Simulation summary

| Formula | System | Theory | Remark | In 3d XPS binding energy shift vs. the mean over In atoms in the defect-free film [eV] |
|---|---|---|---|---|
| non-crystalline InGaZnO4 | In atom (with a share of the trapped electrons; neighbours O at 2.11, 2.15, 2.18, 2.35 and 2.38 Å; nearest metal Zn at 2.71 Å; 1.97 Å from the defect) at an O vacancy (charge 0; the missing O was bonded to 3 In and 1 Zn; nearest metals Zn at 1.6 Å, In at 2.0 Å, In at 2.3 Å, In at 2.5 Å and Zn at 3.0 Å) | LAK ΔSCF on r2SCAN geometries | not checked against measurements; a learned potential made the glass | -0.48 |